Calculated properties

When B4N2PAs (R3m, #160) (+2.4% uniaxial deformation along [11-20], cell otherwise fixed) is calculated with PBEsol, the calculated band gap is 0.00 eV.

We ran B3LYP on Cd8S7O (P3m1, #156) and found that its calculated band gap is 2.03 eV.